DFT results

insertion reaction SiF4 + SiF2 → SiF3SiF3 in the gas phase by ωB97X-D3(BJ) -> Hirshfeld charge on the Si at the reaction site in the product 0.52 e